Calculated properties

OH-terminated amorphous SiO₂ (4.1 OH nm⁻²), reaction O-[C8H11O2Si]* + HfCl4 → O-HfCl3* + [C8H11O2Si]Cl at a full inhibitor layer of trimethoxy(phenyl)silane (bound by SiPh(OMe)3 + H* → SiC8H11O2* + CH4O; 2.1 per nm²), A = 1.45 nm² per cell | ωB97M-V//r2SCAN+rVV10 (remark: not checked against measurements; one patch of a glass that a learned potential made; the slab has a lower form) | ΔETS (vs. separated reactants) 0.89 eV | activation barrier from the adsorbed state 2.54 eV | E(adsorbed products) − E(separated reactants) 0.07 eV | energy of the separated products relative to the separated reactants 0.83 eV
gas-phase dissociative ionization e⁻ + Se(OH)(OiPr) → Se(OH) + OiPr⁺ (rearranged) + 2 e⁻ | B2GP-PLYP-D3(BJ)//ωB97X-D3(BJ) (remark: not checked against measurements) | thermochemical onset at 0 K 8.11 eV
an isolated pair of neutral H and Ni atoms, lowest electronic state found, head-on collision, by centre-of-mass energy | scalar-relativistic MP2 (remark: not checked against measurements) | minimum internuclear distance at a collision energy of 1 eV 0.981 Å | minimum internuclear distance at a collision energy of 3 eV 0.911 Å | minimum internuclear distance at a collision energy of 10 eV 0.766 Å | minimum internuclear distance at a collision energy of 30 eV 0.599 Å | minimum internuclear distance at a collision energy of 100 eV 0.4191 Å | minimum internuclear distance at a collision energy of 300 eV 0.2812 Å
oxygen vacancy (V_O) close to the interface between amorphous HfO₂ and amorphous In₂O₃, 6.5 Å into the amorphous In2O3 from interface 1, total charge +2, reaction: H in the O vacancy + H on a nearby anion → the vacancy + H2 | HISS (remark: one path at one site in one model; may include a change elsewhere in the stack; the reactants have a lower arrangement; not checked against measurements) | ΔE‡ (forward) 1.16 eV
aqueous [Ca(OH)(H2O)6]⁺, capped trigonal prismatic, singlet | ωB97M-V/SMD//B3LYP-D4 with no outer waters | intrinsic atomic orbital partial charge on calcium 1.77 e | average IAO charge per water ligand 0.01 e | partial charge on the hydroxide ligand from intrinsic atomic orbital analysis -0.82 e | most positive H atomic charge (IAO) 0.428 e
Σ3 (112)[11̄0] symmetric tilt grain boundary of CsCl-structured RuAl with substitutional Cu on Al sites, 4.59 at/nm² of solute | r2SCAN meta-GGA (remark: a lower, rearranged form isn't counted) | closest Cu-Al approach 2.51 Å | closest Cu-Ru approach 2.58 Å | net Bader charge of the Cu solute atom -0.15 e | additional expansion perpendicular to the boundary plane vs. the clean boundary -0.07 Å
gas-phase oxidative addition Ir(EtCp) + CH3OH → IrH(CH3O)(EtCp) | transition-state theory with Eckart tunneling on r2SCAN-D4//ωB97X-D3(BJ) (remark: the same calculation in ωB97M-V missed its lab check on rates; needs a change of spin, so may be far slower; overstated, as the saddle lies below the reactants; may be far slower at low pressure; strong spin-orbit coupling is left out) | log10 of the high-pressure-limit rate constant (cm³ molecule⁻¹ s⁻¹) for the singlet pathway at 100 °C -9.4 | log10 of the high-pressure-limit rate constant (cm³ molecule⁻¹ s⁻¹) for the singlet pathway at 200 °C -9.3 | log10 of the high-pressure-limit rate constant (cm³ molecule⁻¹ s⁻¹) for the singlet pathway at 300 °C -9.3 | log10 of the high-pressure-limit rate constant (cm³ molecule⁻¹ s⁻¹) for the singlet pathway at 400 °C -9.5
amorphous In-Ga oxide (In:Ga = 3:1), In atom (bonded to 6 O at 2.07 to 2.39 Å), defect-free, quenched sample 1 | r2SCAN meta-GGA (remark: such values missed their lab check, which had only other elements; a learned potential made the glass) | ¹¹⁵In quadrupolar coupling constant C_Q -255 MHz | quadrupolar asymmetry parameter ηQ 0.65
isolated Pd⁰–Au⁰ atom pair, energetically lowest electronic state obtained | scalar-relativistic r2SCAN | E(HOMO) at a distance of 0.9 Å -5.92 eV | E(HOMO) at a distance of 1 Å -5.80 eV | E(HOMO) at a distance of 1.1 Å -5.17 eV | E(HOMO) at a distance of 1.2 Å -5.39 eV | E(HOMO) at a distance of 1.3 Å -4.29 eV | E(HOMO) at a distance of 1.4 Å -4.19 eV
SiO₂/4H-SiC (polar faces, model 2), O atom (bonded to 2 Si at 1.63 to 1.64 Å with an angle of 125°; 3.1 Å from the defect's centre; 2.6 Å into the amorphous SiO2 from the interface at the Si face (0001) of 4H-SiC) at a Si dangling bond (backed by three C) with added F (charge 0; 0.1 Å into the 4H-SiC from the interface at the Si face (0001) of 4H-SiC) in a stack | r2SCAN ΔSCF on HSE06 geometries (remark: atoms' shifts narrowly missed their lab check; one small model of the interface) | O 1s CLS vs. mean BE inside defect-free a-SiO₂ -0.62 eV
cubic Pt (space group Fm3̄m), γ-line for a rigid shift of 1/6[112̄] on the (111) plane, 3% tensile strain normal to the plane, including the work done against the constant normal stress | r2SCAN meta-GGA | length of the slip vector, b 1.609 Å
gaseous Ti(C5Me5)(C5H12NO)(Me)2 (C5H12NO has SMILES CN([O-])C(C)(C)C), from the crystal with space group P21/c, 4 formula units per primitive cell | rev-vdW-DF2 | μ 1.79 D | average titanium–oxygen bond length 1.908 Å | average titanium–carbon bond length 2.330 Å | average titanium–nitrogen bond length 2.230 Å
substitutional Cd on the Sn site in freestanding 1T-SnSe₂ monolayer | r2SCAN+rVV10+SOC (remark: such values missed their lab check) | E(+2/+1) - E_VBM 0.15 eV | E_CBM - E(+2/+1) 0.93 eV | charge-state transition energy E(+2/+1) on the absolute vacuum scale -6.15 eV | E(+1/0) - E_VBM 0.28 eV | E_CBM - E(+1/0) 0.80 eV | charge-state transition energy E(+1/0) on the absolute vacuum scale -6.02 eV
C on S's site in free-standing monolayer WS2 (2H) under 2% biaxial tension | r2SCAN+rVV10 (remark: a lower bound, as the guest's own compounds aren't counted; not checked against measurements) | neutral-defect formation energy (tungsten-rich, C from graphite) 2.54 eV | neutral-defect formation energy (sulfur-rich, C from graphite) 3.79 eV
AlCl₃ on a Si(100)-(2×1) slab whose dimers each hold one NH₂ and one H, with all NH₂ on the same side of the row, molecular adsorption, coverage 0.85 nm⁻² | HSE06-D3//r2SCAN+rVV10 (remark: not checked against measurements) | binding energy relative to ½ Al₂Cl₆ (negative = more stable than ½ Al₂Cl₆) -1.52 eV
the gas-phase dissociation SiH3(OPh) → SiH2(OPh) + H | PBE0-D3(BJ)//ωB97X-D3(BJ) (remark: not checked against measurements) | energy required to break the bond at T = 0 K 3.72 eV
first transition state in the aqueous cleavage of the Si-O bond of Si(OH)F2-OSiH3 (a cluster model of SiO2) by HF2⁻ with NH4⁺, 3 further explicit waters, etchant at 1 mol/L, its parts already together, associative path; at this point: Si-F forms | ωB97M-V/SMD//B3LYP-D4 | Si-O Wiberg bond order (bond to the leaving group) 0.73 | partial charge on the central Si from IAO population analysis 2.00 e | partial charge on the leaving oxygen from intrinsic atomic orbital analysis -1.02 e | bond order (Wiberg) of the nascent Si–F bond 0.23
hydroxylated monoclinic ZrO₂(1̄11) facet bearing 4.5 bridging OH groups per square nanometer, bis(cyclopentadienyl)dihydridomolybdenum adsorbed, A = 1.33 nm² per cell | transition-state theory on rev-vdW-DF2//r2SCAN+rVV10 (remark: not checked against measurements; includes a rearrangement of the surface) | Ea(molecular desorption, 250 °C) in the Arrhenius rate law 0.74 eV | log10 of the rate coefficient for molecular desorption in s⁻¹ at 150 °C 8.5 | log10 of the rate coefficient for molecular desorption in s⁻¹ at 250 °C 10.2 | log10 of the rate coefficient for molecular desorption in s⁻¹ at 350 °C 11.3 | log10 of the rate coefficient for molecular desorption in s⁻¹ at 450 °C 12.1
amorphous In-Ga-Zn oxide (In:Ga:Zn = 1:1:2), O atom (bonded to 3 In and 1 Ga; 3.39 Å from the defect) at interstitial H (charge +1; as a hydroxyl; nearest metals Zn at 2.3 Å, In at 2.6 Å, In at 2.8 Å, Ga at 2.8 Å and Zn at 3.3 Å) | LAK on r2SCAN geometries (remark: such values missed their lab check; a learned potential made the glass) | electric quadrupole coupling constant C_Q of the O-17 nucleus 1.53 MHz
O-deficient, Ba-doped monoclinic HfO₂ (P21/c), 3.12% of cation sites holding Ba and 1.56% of O sites empty for charge neutrality, coherent with the (001) plane of the polar phase at +1% biaxial strain, in its own most stable orientation, one SQS supercell (Hf₃₁BaO₆₃) | r2SCAN+rVV10 | average volume per cation 34.67 Å^3 | σin-plane, mean (+ tensile, − compressive) 3.4 GPa
beta-N₄Si₃, hydrogen interstitial, charge +1, atom: Si with 4 N at 1.71 to 1.83 Å, 2.2 Å from the defect | HSE06 ΔSCF on r2SCAN geometries (remark: such values missed their lab check; the frozen core may make Si's shifts 10 to 20% too large) | binding-energy shift of the Si 2p photoemission peak from its position in the defect-free material 0.92 eV
AlN(0001) with three NH₂ and one NH₃ per four surface Al atoms, reaction Ru(C6H6)(chd) → Ru(C6H6)* + chd (Ru(C6H6)(chd) = (benzene)(1,3-cyclohexadiene)ruthenium), A = 1.00 nm² per cell | optB88-vdW//r2SCAN+rVV10 (remark: r2SCAN+rVV10 missed its lab check on barriers; a lower path may exist; a spin crossing wasn't calculated; the path was followed in a higher electronic state; the polar slab has an unscreened field) | activation barrier from the adsorbed state 2.62 eV | ΔETS (vs. separated reactants) 1.87 eV
the gas-phase dissociative ionization e⁻ + TiCpCl2 → TiCl2 + Cp⁺ + 2 e⁻ | PBE0-D3(BJ)//ωB97X-D3(BJ) (remark: not checked against measurements) | thermochemical onset at 0 K 12.25 eV
metal-insulator-metal stack of monoclinic (010) HfO₂ with (001) TiN electrodes and an additional oxygen dose of 3.7 × 10¹⁴ atoms/cm², Hf atom (bonded to 5 O at 1.90 to 2.31 Å; 2.3 Å from the defect's centre; 3.0 Å into the monoclinic HfO2(010) from the electrode's outer plane) at an O vacancy (2.0 Å into the monoclinic HfO2(010) from the electrode's outer plane) in a stack | r2SCAN meta-GGA (remark: one small model of the interface; a lower structure may be missing) | Hf Bader charge (ground state) 2.62 e | electron gain on the core-hole atom in bands within about 1 eV of the Fermi level 0.53